Computed values

With mBEEF, we obtain for a LaIrGe(11-20) slab [P6_3/mmc] (d_slab = 8.5 Å) a mean density of states in a window of roughly ±0.2 eV centred on E_F of 0.598 states/eV per atom. With LDA, we obtain for a RuPt2Al4(10-11) slab [R-3m] (d_slab = 10.8 Å) a mean density of states in a window of roughly ±0.2 eV centred on E_F of 0.393 states/eV per atom.